Calculated properties

amorphous mixed oxide of indium, gallium and zinc in the atomic proportions 1:4:1, O atom (bonded to 3 Ga; 2.74 Å from the defect) at an O vacancy (charge 0; the missing O was bonded to 2 Ga and 1 Zn; nearest metals Zn at 1.3 Å, Ga at 1.5 Å, Ga at 2.9 Å, Ga at 3.2 Å and Ga at 3.3 Å) / HSE06 on r2SCAN geometries (remark: such values missed their lab check; a learned potential made the glass) / C_Q (e²qQ/h) of ¹⁷O: 5.23 MHz